When PtAuIn [Imma] is calculated with PBEsol, the mean atomic volume is 21 A^3/atom.